First-principles data

TiZrGe [No. 63]; PET-OMAD-S (machine-learned potential); volume per atom: 17.8 Å³/atom
TaNbW2S4Se4 [No. 6], superlattice with 1/1 periodicity; r²SCAN+D3(BJ); volume per atom: 20.0 Å³/atom